Calculated properties

monoclinic AgTa3W4 (space group Pm), under uniaxial strain of +1% in the [010] direction, other dimensions fixed; EAM (force field); energy relative to the unstrained cell 1.964 meV/atom; uniaxial stress, positive in tension 3.652 GPa
monoclinic I4Zr (space group C2/c), -0.75% equibiaxial strain in (001); PBE+D3(BJ); energy relative to the unstrained cell 0.341 meV/atom; mean in-plane stress, positive in tension -0.181 GPa
rock salt SnTe, +0.8% [110] uniaxial strain; r²SCAN; energy relative to the unstrained cell 0.357 meV/atom; uniaxial stress, positive in tension 0.452 GPa
Si2GeO6 (space group C222), +2% uniaxial strain along [100]; GGA-PBEsol; energy relative to the unstrained cell 2.041 meV/atom; uniaxial stress, positive in tension 2.395 GPa
monoclinic Hf3S5Se3Zr (space group Pm), +3% [100] uniaxial strain; DFT-LDA; energy relative to the unstrained cell 7.979 meV/atom; uniaxial stress, positive in tension 3.933 GPa
cubic O4Ru, +1.2% equibiaxial strain in (111); r2SCAN+D3(BJ); energy relative to the unstrained cell 0.017 meV/atom; mean in-plane stress, positive in tension 0.370 GPa
monoclinic Al2InN4Sc (space group P2/m), +2.4% [001] uniaxial strain; SevenNet-l3i5+D3(BJ) (machine-learned potential); energy relative to the unstrained cell 6.008 meV/atom; uniaxial stress, positive in tension 7.899 GPa
rhombohedral Co4NiSi10 (space group R-3m), +0.8% equibiaxial strain in (10-10); PET-OMAD-S (machine-learned potential); energy relative to the unstrained cell 1.476 meV/atom; mean in-plane stress, positive in tension 2.412 GPa
trigonal CNbTa (space group P3m1), under uniaxial strain of +2.4% in the [1-100] direction, other dimensions fixed; PET-OMAD-S (machine-learned potential); energy relative to the unstrained cell 8.880 meV/atom; uniaxial stress, positive in tension 8.413 GPa
orthorhombic Fe2MnNi9 (space group Cmmm), -1% equibiaxial strain in (001); PET-OMat-S (machine-learned potential); energy relative to the unstrained cell 1.694 meV/atom; mean in-plane stress, positive in tension -2.502 GPa
monoclinic ordered Ta0.25Nb0.75O2 (space group C2/m), under uniaxial strain of +2% in the [100] direction, other dimensions fixed; MACE-MPA-0 (machine-learned potential); energy relative to the unstrained cell 4.442 meV/atom; uniaxial stress, positive in tension 5.790 GPa
trigonal BiGaO4 (space group P3121), -1.5% equibiaxial strain in (0001); GGA-PBE; energy relative to the unstrained cell 1.242 meV/atom; mean in-plane stress, positive in tension -0.523 GPa
monoclinic ordered Ge0.25Si0.75O2 (space group C2), -0.8% equibiaxial strain in (001); rigid-ion Morse (force field); energy relative to the unstrained cell 0.246 meV/atom; mean in-plane stress, positive in tension -0.358 GPa
rock salt GaN, -3% equibiaxial strain in (001); GGA-PBE; energy relative to the unstrained cell 20.07 meV/atom; mean in-plane stress, positive in tension -11.67 GPa
Zn3SSeTe (space group P3m1), -0.5% biaxial strain in the (0001) plane; GGA-PBEsol; energy relative to the unstrained cell 0.543 meV/atom; mean in-plane stress, positive in tension -0.621 GPa
cubic ordered Si0.25Ge0.75C (space group P-43m), +1.5% equibiaxial strain in (111); GGA-PBEsol; energy relative to the unstrained cell 7.811 meV/atom; mean in-plane stress, positive in tension 7.167 GPa